Hf4Zr2C5N in Cm, No. 8
functional: vdW-DF-C09
remark: doubtful: it includes the strain energy of another functional's geometry
ΔH_mix relative to Hf2ZrN3 (C2/m) and Hf2ZrC3 (C2/m): -31.86 meV per atom